With r2SCAN+rVV10, we obtain for BiLiOCl2 (No. 129) a ΔH_f of -1.72 eV atom⁻¹.

Calculations on Zn4Mg3Ge4TeO18 (No. 143) with DFT (r2SCAN) yield a ΔH_f of -1.94 eV atom⁻¹.

Calculations on ThGd2C2I (No. 164) with DFT (r2SCAN) yield a ΔH_f of -0.75 eV atom⁻¹.

Calculations on ScErOS2 (No. 129) with DFT (r2SCAN) yield a ΔH_f of -2.79 eV atom⁻¹.

With DFT (PBE), we obtain for lutetium monosilicide (No. 141) a ΔH_f of -0.75 eV atom⁻¹.

In the lab, ZrB2 (P6/mmm) shows a formation enthalpy of -323 kJ/mol, or -1.12 eV/atom (298 K). Calculations on AlB2-type zirconium diboride with DFT (PBE) yield a ΔH_f of -1.02 eV atom⁻¹.

With DFT (r2SCAN), we obtain for Cs2ThAs2O8 (No. 141) a ΔH_f of -2.30 eV atom⁻¹.

With DFT (r2SCAN), we obtain for Ni3Si5As (No. 44) a ΔH_f of -0.24 eV atom⁻¹.

Calculations on Sr3Ca2Ti2O7(O2)2 (C2/m) with DFT (r2SCAN) yield a ΔH_f of -2.93 eV atom⁻¹.

Calculations on LaAu (Fm-3m) with DFT (PBE) yield a ΔH_f of -0.70 eV atom⁻¹.

With DFT (PBE), we obtain for NaNi2P2 (I4/mmm) a ΔH_f of -0.53 eV atom⁻¹.

Calculations on Mo2V2O11 (No. 44) with r2SCAN+rVV10 yield a ΔH_f of -2.25 eV atom⁻¹.

With r2SCAN+rVV10, we obtain for NiTiNbSe6 (P3m1) a ΔH_f of -0.86 eV atom⁻¹.

Calculations on Ni2YCa2 (No. 148) with DFT (r2SCAN) yield a ΔH_f of -0.13 eV atom⁻¹.

Calculations on ZrTeSe (No. 156) with optB86b-vdW yield a ΔH_f of -1.13 eV atom⁻¹.

Calculations on MgSrBaGe2 (No. 38) with DFT (r2SCAN) yield a ΔH_f of -0.66 eV atom⁻¹.